Calculated properties

Compound	Symmetry	Method	Result
Pb2UO5	C2/c	HSE06+D3	calculated E_gap with SO coupling 2.90 eV; energy relative to competing phases 18 meV atom⁻¹
BiMg8RhSn14O40	Pm	r2SCAN	calculated E_gap with SO coupling 0.22 eV
Ru11BrClO47	P1	HSE06	calculated E_gap with SO coupling 2.56 eV
Ca24HgSn3O32	Pm-3m	r2SCANh	calculated E_gap with SO coupling 1.98 eV; density 3.92 g cm⁻³; energy relative to competing phases 38 meV atom⁻¹